{"formula": "amorphous SiO2 with 4.1 F per nm²", "case": "reaction BuSH → SBu* + H* (by S-H scission, opening one of the surface's Si-O bonds; BuSH = butanethiol), 1.45 nm² cell, gas at 10 Pa", "xc": "transition-state theory on ωB97M-V//r2SCAN+rVV10", "remark": "r2SCAN+rVV10 missed its lab check on sticking probabilities; an unconfirmed saddle; one patch of a glass that a learned potential made; the product can fall back, so it assumes a further step that takes 1 s; the slab has a lower form; with estimated vibrations", "base-10 logarithm of the per-site net rate in s⁻¹ at 150 °C, assuming no competing reactions": -15.2, "base-10 logarithm of the per-site net rate in s⁻¹ at 250 °C, assuming no competing reactions": -12.8, "base-10 logarithm of the per-site net rate in s⁻¹ at 350 °C, assuming no competing reactions": -12.7, "base-10 logarithm of the per-site net rate in s⁻¹ at 450 °C, assuming no competing reactions": -12.7}